Calculated properties

ωB97M-V/SMD//B3LYP-D4 with no outer waters gives [Fe(C3H2O4)(OH)(H2O)3] in aqueous solution (octahedral, sextet, ligand bound by 2 carboxyl O; ligand, in any protonation state: malonate) a smallest Wiberg bond index for carboxy O atoms bound to Fe of 0.32, a largest iron–carboxyl oxygen Wiberg bond order of 0.34, a Wiberg bond index (WBI) between Fe and the hydroxo ligand of 0.60, a WBI_min(Fe–OH2) of 0.14 and a largest Fe–water Wiberg bond order of 0.18.

ωB97M-V/SMD//B3LYP-D4 with no outer waters gives aqueous [Fe(C4H5NO4)(H2O)3]⁺ (octahedral, sextet, ligand bound by 1 amine N and 2 carboxyl O; ligand, in any protonation state: iminodiacetate) a smallest Wiberg bond index for carboxy O atoms bound to Fe of 0.38, a largest iron–carboxyl oxygen Wiberg bond order of 0.39, a ligand amine N–Fe Wiberg bond order of 0.27, a WBI_min(Fe–OH2) of 0.20 and a largest Fe–water Wiberg bond order of 0.21.

ωB97M-V/SMD//B3LYP-D4 with no outer waters gives aqueous [Fe(C3H2O4)2(H2O)2]⁻ (octahedral, sextet, ligand bound by 4 carboxyl O; ligand, in any protonation state: malonate) a smallest Wiberg bond index for carboxy O atoms bound to Fe of 0.31, a largest iron–carboxyl oxygen Wiberg bond order of 0.35 and a Fe–OH2 Wiberg bond index of 0.17.